Compound & System & Theory & Remark & Vacuum level on the side nearer the dopants minus the valence band edge energy [eV] & Ionization potential on the side away from the dopants [eV] & Electron affinity (E$_{vac}$ − E$_C$), near-dopant face [eV] & Depth of the conduction band minimum below the vacuum level of the far face [eV] & Computed band gap E$_g$ (counting any surface states) [eV] \\
\hline
freestanding rutile-type SnO$_2$ (P42/mnm) nanosheet with (110) faces and a thickness of 6 cation layers & 2×1 cell, bare, doped with 2 In for Sn and 1 O vacancy per 43 Å² cell, dopants in the second cation layer & r2SCAN+rVV10 & not checked against measurements; the k-mesh can miss a band edge & 7.75 & 7.78 & 6.60 & 6.62 & 1.15 \\